{"compound": "Rb3GePSe7", "space_group": "No. 2", "system": "self-trapped hole", "method": "r2SCAN+rVV10", "self-trapping energy EST [eV]": 0.20, "level energy relative to the VBM (E − E_VBM) [eV]": 0.76, "energy cost of the lattice distortion [eV]": 0.56}
{"compound": "ordered Hg0.5Zn0.5S", "space_group": "No. 115", "system": "Li on the Zn site", "method": "r2SCAN with HSE06 band edges", "remark": "further charges may be stable", "transition level ε(+1/−1) measured from the VBM [eV]": 0.07, "transition level ε(+1/−1) measured down from the CBM [eV]": 1.46}
{"compound": "Zn3BeO4", "space_group": "No. 31", "system": "Al on the Be site", "method": "r2SCAN with HSE06 band edges", "transition level ε(+1/0) measured down from the CBM [eV]": 0.06}
{"compound": "hexagonal GeSb4Te7", "method": "r2SCAN+rVV10", "E_above_hull [meV atom⁻¹]": 2, "cohesive energy [eV/atom]": 2.85, "crystal density [g/cm³]": 6.35, "formation enthalpy with spin-orbit coupling [eV/atom]": -0.108, "experiment": "density = 6.503 g/cm³ (trigonal, calculated from lattice parameters), formation enthalpy = -135.32 kJ/mol (layered tetradymite-like, 298 K, silver-saturated, extrapolated from 455-505 K, EMF of galvanic cells)"}
{"compound": "CaCuSb", "space_group": "P63/mmc", "system": "O on Sb's site, in the growth that favours it most", "method": "r2SCAN with HSE06 band edges", "ΔEf(q = 0) with the Fermi energy at the VBM [eV]": 2.84, "ΔEf(q = -1) with the Fermi energy at the VBM [eV]": 2.85, "ΔEf(q = -2) with the Fermi energy at the VBM [eV]": 2.87, "ΔEf(q = -3) with the Fermi energy at the VBM [eV]": 2.93}
{"compound": "CaGa4", "space_group": "No. 12", "system": "dilute Al solute", "method": "r²SCAN", "remark": "it replaces Ga; with a chemical potential of -0.17 eV for the replaced atom", "E_sol relative to the pure solute element [eV]": -0.07}
{"compound": "Ca2Ge", "space_group": "No. 225", "system": "N on the Ge site, in the growth limit that most favours this defect", "method": "r2SCAN with HSE06 band edges", "defect formation enthalpy with the Fermi energy at midgap [eV]": 1.87}
{"compound": "GaN", "space_group": "No. 186", "system": "Hf_i migration, wurtzite, charge state +4", "method": "r²SCAN", "remark": "In r2SCAN a form with the displaced host atom further from the guest, or the host further rearranged, lies up to 0.2 eV below the lowest compact form", "barrier to migration along the (0 0 1) plane [eV]": 1.62, "migration barrier ΔEm in all three dimensions (upper limit) [eV]": 2.24}
{"compound": "spinel ZnRh2O4", "system": "Rh-on-Zn antisite defect", "method": "r2SCAN with HSE06 band edges", "zero-phonon transition energy for hole capture by the q = -1 defect [eV]": 2.31, "Franck–Condon relaxation energy on hole trapping by the -1 charge state [eV]": 0.18, "mean energy of the phonons coupled to hole capture by a centre of charge -1 [meV]": 45, "lower-bound Huang-Rhys factor for capture of a hole by the defect with charge -1": 3.9, "classical barrier for nonradiative hole capture in charge state -1 [eV]": 6.42, "emission peak energy for radiative hole capture in charge state -1 [eV]": 2.13}
{"compound": "ABW-type RbAlSiO4", "system": "Al-on-Si antisite defect", "method": "r2SCAN with HSE06 band edges", "remark": "further charges may be stable", "300 K emission peak width (FWHM) for capture of a CBM electron by the 0 charge state [eV]": 0.80}
{"compound": "argyrodite-type Ag7TaS6", "space_group": "No. 7", "system": "vacancy on the Ag sublattice, Wyckoff site 2a, x = 0.62, y = 0.21, z = 0.8", "method": "r2SCAN with HSE06 band edges", "transition level ε(0/−1) measured from the VBM [eV]": 0.07, "transition level ε(0/−1) measured down from the CBM [eV]": 1.62}
{"compound": "cristobalite-type BPO4", "system": "Cu interstitial", "method": "r2SCAN with HSE06 band edges", "remark": "further charges may be stable", "transition level ε(+2/+1) measured from the VBM [eV]": 2.06, "transition level ε(+2/+1) measured down from the CBM [eV]": 7.45, "transition level ε(+1/−1) measured from the VBM [eV]": 7.00, "transition level ε(+1/−1) measured down from the CBM [eV]": 2.51}
{"compound": "X1-Lu2SiO5", "system": "Mg on the Lu site, Wyckoff position 4e at (0.03, 0.12, 0.23)", "method": "r2SCAN with HSE06 band edges", "remark": "further charges may be stable", "zero-phonon transition energy for electron capture by the q = 0 defect [eV]": 5.37, "reorganization energy for electron capture by the q = 0 defect [eV]": 1.50, "mean phonon energy ħω for electron capture at q = 0 [meV]": 48, "lower limit of the Huang-Rhys parameter for electron capture at q = 0": 30.9, "classical electron capture barrier ΔEb (initial charge 0) [eV]": 2.50, "photoluminescence peak energy for radiative recombination of a conduction-band electron with the defect in charge state 0 [eV]": 3.87}
{"compound": "Y2B5(010) surface", "space_group": "No. 14", "system": "2 Y termination above B", "method": "r²SCAN", "out-of-plane displacement of outer yttrium atoms (positive away from the slab centre) [Å]": -0.10}
{"compound": "ZrSiO4", "space_group": "No. 141", "system": "complex formed by F on the O site and a vacancy on the Si sublattice", "method": "PBE0", "remark": "F_O–v_Si(+1) can rearrange into a lower defect; the host may rearrange around F_O–v_Si(+1); F_O–v_Si can rearrange into a lower defect", "transition level ε(+1/0) measured from the VBM [eV]": 2.21}
{"compound": "HgGa4As4Se", "space_group": "No. 160", "system": "F on the Se site, in the growth limit that most favours this defect", "method": "r2SCAN+rVV10 with HSE06 band edges", "ΔEf(q = +1) with the Fermi energy at the VBM [eV]": 0.25, "ΔEf(q = 0) with the Fermi energy at the VBM [eV]": 1.17, "ΔEf(q = -1) with the Fermi energy at the VBM [eV]": 1.39}
{"compound": "NaPO3", "space_group": "P-1", "system": "Na vacancy, site 2i at 0.06 0.25 0.28, in the growth that favours it most", "method": "r2SCAN with HSE06 band edges", "remark": "further charges may be stable", "defect formation enthalpy with the Fermi energy at midgap [eV]": -0.36}
{"compound": "C12H14N2NiO4", "space_group": "C2/c", "system": "(10-1) surface, ending in half a plane of H over 0.5 H (out of C2H), half a plane of H, half a plane of N, half a plane of C, half a plane of CH, half a plane of H, half a plane of H, H, H, half a plane of CH, half a plane of C, half a plane of N, half a plane of H, C2H0.5 (out of C2H), O, half a plane of H and O", "method": "r2SCAN+rVV10", "occupied surface-state energy referenced to the valence band top [eV]": 0.39, "bulk CBM minus lowest unoccupied surface-state energy [eV]": 0.49, "scalar surface stress ½ Tr f (positive if tensile) [N/m]": -0.1}
{"compound": "BiAuTe2", "space_group": "No. 62", "method": "r2SCAN+rVV10", "calculated Eg^dir [eV]": 0.36, "calculated E_gap with SO coupling [eV]": 0.00}
{"compound": "TiO2", "space_group": "P42/mnm", "system": "Ag migration by the interstitial mechanism, rutile, charge +1", "method": "HSE06", "migration barrier Em in the [0 0 1] direction [eV]": 0.58}
{"compound": "zinc-blende GaAs", "space_group": "No. 216", "system": "complex formed by O on the As site and Si on the Ga site", "method": "r²SCAN", "remark": "O_As–Si_Ga(-2) has rearranged away from the named sites", "metastable transition level ε(−1/−2) measured from the VBM [eV]": 0.54}
{"compound": "TaRhP(001) surface", "space_group": "No. 62", "system": "Ta termination above P", "method": "r²SCAN", "surface energy γ [J m-2]": 2.21}
{"compound": "Ag2MgSiSe3S", "space_group": "No. 8", "method": "r²SCAN", "mean atomic volume [Å³ per atom]": 24.2}
{"compound": "Sr2CaSbN", "space_group": "P4/mmm", "system": "(001) surface, ending in half a plane of Sr2N over CaSb, from the bulk band edges", "method": "HSE06", "VBM depth below vacuum [eV]": 2.12}